With r²SCAN, we obtain for the (100) surface of CaFeCoC2 (space group I-4m2) (8.5 Å film) a specific surface energy of 2.18 J/m².